Within HSE06@PBE, a 2D form of Sb₂S₃ (+0.8% uniaxial strain along a shortest lattice vector) is found to have a calculated band gap of 1.9 eV.
orthorhombic Sn₃Cu₂AuPd₆ in No. 47 was studied in r²SCAN, where its atomic volume equals 16 Å³/atom.
Within SevenNet-0 (machine-learned potential), TiCo7 in Fm-3m (-2.25% biaxial strain in the (001) plane, other dimensions held) is found to have a strain energy E_s of 13.24 meV/atom and a mean in-plane stress σ_∥ (positive = tensile) of -8.813 GPa.
tetragonal Sn₂Fe₂Y in No. 139 (on the lattice of YPd2Sn2) was studied in PBEsol, where its D(E) averaged from about 0.2 eV below to about 0.2 eV above E_F equals 1.291 states/eV per atom, its spin polarization near the Fermi level equals -64.22 % and its maximum atom-resolved spin moment equals 2.382 μB.
Within PBEsol, cubic CdIr₇ in No. 225 is found to have a calculated band gap of 0.0 eV.
Within PBE+U, monoclinic Zn₂Mn₃LiO₈ in No. 15 is found to have a net magnetic moment μ of 0.7 μ_B/atom.
Within RPA@PBEsol, rhombohedral CoMn in No. 166 (remark: not the ground state; doubtful: it includes the strain energy of another functional's geometry) is found to have an energy relative to the CsCl-type phase of 188.0 meV/atom.
Within r²SCAN, orthorhombic Ru₂SrGeAs in No. 42 (I4mm order) is found to have a D(E) averaged from about 0.4 eV below to about 0.4 eV above E_F of 0.460 states/eV per atom.